Within DFT (r2SCAN), MgHfN2 in I41/amd is found to have a theoretical Kane energy at the minimum direct band gap of 0.00 eV.
orthorhombic Ag2WO4 in Pnnm (gap: HSE06, wavelength: 589, thickness: 500) was studied in DFT (r2SCAN), where its theoretical Kane energy at the minimum direct band gap equals 0.00 eV.
trigonal CaAlSiH in P3m1 was studied in r²SCAN+rVV10, where its theoretical Kane energy at the minimum direct band gap equals 1.77 eV.
Within DFT (r2SCAN), orthorhombic BaTiO3 in Amm2 is found to have a theoretical Kane energy at the minimum direct band gap of 0.68 eV.
SrCaCd2O4 in Cmmm was studied in DFT (r2SCAN), where its theoretical Kane energy at the minimum direct band gap equals 0.00 eV.
alpha-Zn2SiO4 was studied in DFT (r2SCAN), where its theoretical Kane energy at the minimum direct band gap equals 0.00 eV.
chalcopyrite MgSiAs2 in I-42d was studied in r²SCAN+rVV10, where its theoretical Kane energy at the minimum direct band gap equals 0.00 eV.
Sb(TeO3)Cl in Pnma was studied in r²SCAN+rVV10, where its theoretical Kane energy at the minimum direct band gap equals 0.08 eV and its theoretical optical absorption edge minus bandgap equals 0.18 eV.
Within DFT (r2SCAN), rhombohedral ZnAlSbTe in R3m is found to have a theoretical Kane energy at the minimum direct band gap of 2.68 eV.
Within DFT (r2SCAN), K2GeTe4 in P21/c (gap: HSE06, wavelength: 589, thickness: 500) is found to have a theoretical Kane energy at the minimum direct band gap of 0.08 eV.
Within DFT (r2SCAN), hexagonal Ca3AgHf3F20 in P6_3/m (gap: HSE06, wavelength: 589, thickness: 500) is found to have a theoretical Kane energy at the minimum direct band gap of 1.33 eV.
monoclinic HgZn2Se3 in Cc was studied in DFT (r2SCAN), where its theoretical Kane energy at the minimum direct band gap equals 6.97 eV.
Within DFT (r2SCAN), gahnite (ZnAl2O4) is found to have a theoretical Kane energy at the minimum direct band gap of 8.39 eV.
Within DFT (r2SCAN), Al2Te5 in C2/m is found to have a theoretical Kane energy at the minimum direct band gap of 0.08 eV.
Within DFT (r2SCAN), monoclinic ThTa2O7 in C2/m (gap: G0W0, wavelength: 589, thickness: 500) is found to have a theoretical Kane energy at the minimum direct band gap of 0.02 eV.
Within DFT (r2SCAN), gamma-Sb2O3 is found to have a theoretical Kane energy at the minimum direct band gap of 0.11 eV.
Within r²SCAN+rVV10, Cs2BeO2 in P21/c is found to have a theoretical Kane energy at the minimum direct band gap of 0.00 eV.
β-TaON in P21/c (gap: HSE06, wavelength: 450, thickness: 500) was studied in r²SCAN+rVV10, where its theoretical Kane energy at the minimum direct band gap equals 0.45 eV.
orthorhombic KGdCuO3 in Immm was studied in r²SCAN+U, where its theoretical Kane energy at the minimum direct band gap equals 0.00 eV, its theoretical optical absorption edge minus bandgap equals 0.58 eV, its double refraction for 589 nm light equals 0.500 and its n at 589 nm equals 2.33.
Within r²SCAN+U, rhombohedral La2MgMnO6 in R-3 (gap: HSE06, wavelength: 193, thickness: 500) is found to have a theoretical Kane energy at the minimum direct band gap of 0.00 eV.
Within DFT (r2SCAN), chalcopyrite ZnSiAs2 in I-42d is found to have a theoretical Kane energy at the minimum direct band gap of 0.00 eV.
Within DFT (r2SCAN), monoclinic ordered BeTe0.6Se0.4 in C2 (gap: HSE06, wavelength: 292, thickness: 500) is found to have a theoretical Kane energy at the minimum direct band gap of 0.02 eV.
monoclinic Gd2Mo3O12 in C2/c was studied in r²SCAN+U, where its theoretical Kane energy at the minimum direct band gap equals 0.00 eV, its theoretical optical absorption edge minus bandgap equals 0.16 eV, its double refraction for 589 nm light equals 0.119 and its n at 589 nm equals 2.32. In experiments on Gd2Mo3O12 (phase not stated), the refractive index is 1.8385 (at 632.8 nm, least principal value).
Within DFT (r2SCAN), stannite CuZn2GaSe4 in I-42m (gap: HSE06, wavelength: 589, thickness: 500) is found to have a theoretical Kane energy at the minimum direct band gap of 2.46 eV.
Sc6NpO12 in R-3 was studied in DFT (r2SCAN), where its theoretical Kane energy at the minimum direct band gap equals 0.00 eV.
Within DFT (r2SCAN), orthorhombic Ca(N3)2 in Fddd is found to have a theoretical Kane energy at the minimum direct band gap of 0.01 eV.
Within DFT (r2SCAN), orthorhombic Al8GeO14 in Pmc2_1 is found to have a theoretical Kane energy at the minimum direct band gap of 0.00 eV.
Within DFT (r2SCAN), monoclinic RbLaW2O8 in C2/m is found to have a theoretical Kane energy at the minimum direct band gap of 0.04 eV.
Within DFT (r2SCAN), rhombohedral Na3Ag3W2O6F6 in R-3 is found to have a theoretical Kane energy at the minimum direct band gap of 0.00 eV.
Within DFT (r2SCAN), rosiaite-type CaSb2O6 (gap: G0W0, wavelength: 589, thickness: 500) is found to have a theoretical Kane energy at the minimum direct band gap of 1.76 eV.
monoclinic Mg8V5O16 in Cm was studied in r²SCAN+U, where its theoretical Kane energy at the minimum direct band gap equals 0.00 eV, its theoretical optical absorption edge minus bandgap equals 0.07 eV, its double refraction for 589 nm light equals 0.291 and its n at 589 nm equals 2.01.
Within r²SCAN+U, Ba2Cu3O5 in Cmmm is found to have a theoretical Kane energy at the minimum direct band gap of 0.20 eV, a theoretical optical absorption edge minus bandgap of 0.35 eV, a double refraction for 589 nm light of 0.982 and a n at 589 nm of 2.26.